Computed values

## LaRhCu4 in Cmmm
DFT-r2SCAN results
volume: 15.6 Å³/atom